PBEsol predicts that randomly placed W atoms on Ti sites in TiSi2 [Fddd] (6.2 per 100 lattice sites, or 19% of the Ti sites) has a density of 5.24 g cm⁻³ and a relative volume difference from the pristine crystal with the same number of sites (uncertain by 0.5 percentage points or more) of -0.9 %. rev-vdW-DF2 gives solid Mn(C3HF4)(CO)5 (C3HF4 has SMILES FC(F)=[C-]C(F)F) (molecular crystal, space group P21/c, 4 formula units per primitive cell) a density of 2.000 g cm⁻³, a lattice repeat distance along the unique axis of 7.738 angstrom and a lowest optic mode frequency at the Brillouin-zone centre of 29 cm⁻¹. PBEsol gives amorphous Ru₃₀W₄₅C₂₅ (a-Ru₃₀W₄₅C₂₅) (amorphized by a melt-quench cycle) (remark: a learned potential made the glass) a density of 15.1 g cm⁻³. PBEsol gives randomly placed Nb atoms on Cu sites in Cu [Fm3̄m, #225] (5.8 defects per 100 lattice sites) a density of 9.21 g cm⁻³ and a relative volume difference from the pristine crystal with the same number of sites (uncertain by 0.5 percentage points or more) of 4.4 %. PBEsol gives randomly placed Al vacancies in Zr4Al3 [P6/mmm] (6.2 per 100 lattice sites, or 14% of the Al sites) a density of 5.43 g cm⁻³ and a relative volume difference from the pristine crystal with the same number of sites (uncertain by 0.5 percentage points or more) of -1.4 %. r²SCAN+rVV10 gives wurtzite ZnO with Na on 25% of the cation sites and B on 25% of the cation sites (stress-free, one quasi-random Zn24Na12B12O48 cell) a density of 4.241 g cm⁻³, an effective polar phonon frequency normal to the c axis of 390 cm⁻¹ and an effective polar phonon frequency (∥ c) of 417 cm⁻¹. PBEsol predicts that randomly placed Pt atoms on Ru sites in Ru [P6₃/mmc, #194] (3.1 defects per 100 lattice sites) has a density of 13.0 g cm⁻³ and a relative volume difference from the pristine crystal with the same number of sites (uncertain by 0.5 percentage points or more) of 0.3 %. PBEsol predicts that randomly placed Ti atoms on Sc sites in Al₃Sc [Pm3̄m, #221] (5.8 defects per 100 lattice sites, i.e. 23% of the Sc sublattice) has a density of 3.18 g cm⁻³ and a relative volume difference from the pristine crystal with the same number of sites (uncertain by 0.5 percentage points or more) of -2.5 %.